Calculations on Sc<sub>3</sub>LaAl<sub>8</sub> in P3m1, #156 with MACE-MPA-0 (machine-learned potential) yield a lowest zone-center optical phonon frequency (negative if imaginary) of 112.0 1/cm.
Calculations on RbLiTe in P-6m2 with RPA@r2SCAN (remark: doubtful: it includes the strain energy of another functional's geometry) yield a formation enthalpy of -1.2 eV per atom.
With DFT-PBEsol, we obtain for B2 LuZn a compression modulus of 75 GPa.
With HSE06+D3(BJ), we obtain for Hf<sub>2</sub>SnPtSe<sub>8</sub> in P2/m, #10 a V/N of 23 Å³/atom.